{"formula": "barium bromate", "sg": "Fdd2, No. 43", "xc": "DD-r2SCANH with spin-orbit coupling", "offset of the lowest direct gap above the band gap computed with DD-r²SCANH [eV]": 0.16}
{"formula": "LuTiSbO6", "sg": "P312, No. 149", "xc": "DD-r2SCANH with spin-orbit coupling", "offset of the lowest direct gap above the band gap computed with DD-r²SCANH [eV]": 0.06}
{"formula": "K2PdBr2F2", "sg": "Pmm2", "xc": "DD-r2SCANH with spin-orbit coupling", "offset of the lowest direct gap above the band gap computed with DD-r²SCANH [eV]": 0.19}
{"formula": "MgZnTiO4", "sg": "P4322, No. 95", "xc": "DD-r2SCANH with spin-orbit coupling", "offset of the lowest direct gap above the band gap computed with DD-r²SCANH [eV]": 0.00}
{"formula": "cubic perovskite CsCdF3", "sg": "Pm-3m", "xc": "DD-r2SCANH with spin-orbit coupling", "offset of the lowest direct gap above the band gap computed with DD-r²SCANH [eV]": 1.31}
{"formula": "cesium iodate", "sg": "R3m, No. 160", "xc": "DD-r2SCANH with spin-orbit coupling", "offset of the lowest direct gap above the band gap computed with DD-r²SCANH [eV]": 0.00}
{"formula": "elpasolite Cs2NaBiBr6", "xc": "DD-r2SCANH with spin-orbit coupling", "offset of the lowest direct gap above the band gap computed with DD-r²SCANH [eV]": 0.31}
{"formula": "NaInTe2", "sg": "I4/mcm, No. 140", "xc": "DD-r2SCANH with spin-orbit coupling", "offset of the lowest direct gap above the band gap computed with DD-r²SCANH [eV]": 0.26}